crystal, symmetry, method, bulk-to-shear modulus ratio, compressional wave velocity [km s⁻¹], vt [km s⁻¹], average speed of sound [km s⁻¹], Debye temperature θD [K], "κph,min [W/mK]"
trigonal Er2O2Se, "P-3m1, trigonal", r2SCAN, 1.74, 5.02, 2.86, 3.18, 371, 0.92